First-principles data

slab of Pca2_1 Hf₀.₅Zr₀.₅O₂(001) in contact on both sides with the (001) surface of short-circuited rhodium electrodes, 8 cation planes thick, ordered alloy, fcc Rh strained to fit the film, abrupt single-domain model, polarization counted from cubic fluorite
functional: LDA on r2SCAN+rVV10 geometries
remark: the same calculation in HSE06 missed its lab check; the electrode is strained by up to 6.2%; an electrode reconstructed
conduction-band offset from the electrode Fermi level (P away from the interface): 1.81 eV
electron barrier height for polarization directed toward the interface: 2.46 eV
Φ_p (P pointing away from the interface): 2.18 eV
hole barrier height for polarization directed toward the interface: 1.53 eV